DFT results

compound, symmetry, case, measured, method, remark, electron affinity [eV]
cubic tin dioxide(001) slab, Fd-3m, 8.9 Å thick film, SnO2 (P42/mnm): electron affinity 4.3 eV, r2SCAN meta-GGA, -, 4.92
monoclinic SrCF(010) slab, C2/m, 4.1 Å thick film, -, HSE06 hybrid DFT, -, 1.12
trigonal HgCd3S2Te2(11-20) slab, P3m1, 10.9 Å thick film, -, r2SCAN+D3(BJ), -, 4.09
monoclinic SnTi2Hf2S10, C2/m, "atomically thin sheet, 1L", -, HSE06+D3(BJ), -, 5.43
HgIn4As4Se, R3m, "(11-20) surface, 6.5 Å film", -, DFT (PBEsol), -, 4.47
rhombohedral Cd3BeS2Te2(11-20) slab, R3m, 4.2 Å thick film, -, DFT (PBEsol), -, 3.52
monoclinic SnAg2Sc2S6(010) slab, C2/m, 11.2 Å thick film, -, r2SCAN meta-GGA, -, 4.32
monoclinic CoLa4Cl5(010) slab, C2/m, 8.7 Å thick film, -, r2SCAN meta-GGA, -, 2.08
monoclinic CuScSe2(001) slab, C2/m, 11.7 Å thick film, -, BEEF-vdW, -, 4.08
trigonal Al4AsSb3(11-20) slab, P3m1, 10.6 Å thick film, -, LAK, -, 3.63
trigonal Zn2CdSe2Te(11-20) slab, P3m1, 4.2 Å thick film, -, r2SCAN+rVV10, -, 3.28
t-hafnia(100) slab, -, 7.1 Å thick film, HfO2 (phase not stated): electron affinity 2.5 eV, WC, -, 2.08
rhombohedral HgCs4P2(11-20) slab, R-3m, 9.2 Å thick film, -, DFT (PBEsol), -, 1.98
tetragonal Sn2BeMgAs4(100) slab, I-4, 14.4 Å thick film, -, DFT (PBEsol), -, 3.83
monoclinic SnGaBaSb3(010) slab, P2_1/m, 9.0 Å thick film, -, HSE06 hybrid DFT, doubtful: this k-mesh is coarse for a metal, 3.99
tetragonal MoCu2Se4, I-42m, "atomically thin sheet, 2-layer", -, rVV10, -, 4.45
Ba2TaN3, C2/c, "(001) surface, 6.6 Å film", -, HSE06 hybrid DFT, -, 1.41
trigonal SnBa2Te3(11-20) slab, P-3m1, 11.9 Å thick film, -, r2SCAN meta-GGA, -, 2.62
orthorhombic SnPb2S3(010) slab, Pmmn, 12.4 Å thick film, -, HSEsol, -, 3.15
orthorhombic MgBaS2(100) slab, Pnma, 3.6 Å thick film, -, EV93, -, 2.28
orthorhombic Sn2BaTe3(110) slab, Pmc2_1, 4.1 Å thick film, -, HSE06 hybrid DFT, -, 3.21
tetragonal TaZrAlO6(100) slab, P4_2nm, 9.3 Å thick film, -, r2SCAN+D3(BJ)-ATM, -, 4.38
orthorhombic VIn2O5(001) slab, Cmcm, 15.4 Å thick film, -, r2SCAN meta-GGA, -, 5.19
monoclinic PdCsBr3(010) slab, C2/m, 10.7 Å thick film, -, r2SCAN meta-GGA, -, 4.77